- F/Ge(111) at −2% strain: LDA (remark: counted from the hydrogen-terminated face) Δ(surface stress) -0.995 N/m
- silicon (111) surface strained by −2% with CH₃ groups on two thirds of its sites and bromine on the rest: GGA-PBEsol (remark: counted from the hydrogen-terminated face) Δ(surface stress) -0.320 N/m
- (111) surface of diamond strained by +1.1% and fully terminated with equal numbers of chlorine, fluorine and hydrogen atoms: GGA-PBEsol (remark: counted from the hydrogen-terminated face) Δ(surface stress) -3.25 N/m
- F/Si(111) at +1% strain: GGA-PBEsol (remark: counted from the hydrogen-terminated face) Δ(surface stress) -0.384 N/m